Calculated properties

According to r2SCAN, the (001) surface of SmHfF7 (P21) has an adsorption energy of CO calculated with this run's functional of -0.353 eV and an adsorbate bond length d(CO) of 1.121 Å.